Simulation summary

Q: What does ωB97M-V/SMD//B3LYP-D4 give for the aqueous reaction SiF3(OSiF3) + H2O → SiF3(OH) + SiF3(OH) (undissociated molecules at 1 mol/L in pure water, no explicit solvent) (remark: checked against only a few measurements)?
A: The Gibbs energy of reaction at 25 °C is -15.2 kJ/mol and the electronic energy of reaction is 2.0 kJ/mol.

Q: What does ωB97M-V/SMD//B3LYP-D4 give for the formation of SiF(SiH<sub>3</sub>)(OSiH<sub>3</sub>)<sub>2</sub> and H<sub>2</sub> from HF and SiH(SiH<sub>3</sub>)(OSiH<sub>3</sub>)<sub>2</sub> in aqueous solution (undissociated molecules at 1 mol/L in pure water, no explicit solvent) (remark: checked against only a few measurements; the continuum hydrates HF too weakly)?
A: The Gibbs energy of reaction at 25 °C is -127.2 kJ/mol and the electronic energy of reaction is -124.0 kJ/mol.

Task: estimate the PBE0-D3(BJ)/SMD//B3LYP-D4 result for the formation of CH<sub>3</sub>COOH and Si(OH)(GeH<sub>3</sub>)(SiH<sub>3</sub>)(OSiH<sub>3</sub>) from CH<sub>3</sub>C(O)OOH and Si(OH)(GeH<sub>3</sub>)(SiH<sub>3</sub>)<sub>2</sub> in aqueous solution (undissociated molecules at 1 mol/L in pure water, no explicit solvent) (remark: checked against only a few measurements).
Answer: Gibbs energy of reaction at 25 °C -491.8 kJ/mol

Task: estimate the ωB97M-V/SMD//B3LYP-D4 result for the formation of CH<sub>3</sub>COOH and Si(OH)<sub>2</sub>(AsH<sub>2</sub>)(SiH<sub>3</sub>) from CH<sub>3</sub>C(O)OOH and SiH(OH)(AsH<sub>2</sub>)(SiH<sub>3</sub>) in aqueous solution (undissociated molecules at 1 mol/L in pure water, no explicit solvent) (remark: checked against only a few measurements).
Answer: Gibbs energy of reaction at 25 °C -439.5 kJ/mol and electronic energy of reaction -447.8 kJ/mol